Formula; Symmetry; Method; Number of 4d electrons per niobium atom in filled states; Centre of gravity of the occupied Nb 4d states with respect to the Fermi energy [eV]; Number of 3p electrons per sulfur atom in filled states; Centre of gravity of the occupied S 3p states with respect to the Fermi energy [eV]
Nb3S; I-42m; r²SCAN; 4.3; -2.30; 4.2; -6.70